When orthorhombic MgZn<sub>2</sub> [Cmcm, #63] is calculated with PBEsol (remark: doubtful: the cell and its end members may not have kept one structure), the mixing energy relative to Zn and Mg in the P63/mmc structure is -54.34 meV per atom.